low-density non-crystalline InGaZnO4 (mass density 5.24 g/cm³), O atom (bonded to 2 In and 1 Ga; 3.70 Å from the defect) at interstitial H (charge +1; as a hydroxyl; nearest metals Ga at 2.4 Å, Zn at 2.4 Å, In at 3.1 Å, Ga at 3.3 Å and Ga at 3.3 Å)
functional: DFT-r2SCAN
remark: not checked against measurements; a learned potential made the glass; without the cell's charged background, about 0.2 eV higher per unit of positive charge; with the core hole its sign may differ
O 1s XPS binding energy shift (initial-state approximation) referenced to the mean of all O sites in the defect-free film: -0.19 eV
O 1s BE shift (initial state only, same atom, defective minus pristine): 0.30 eV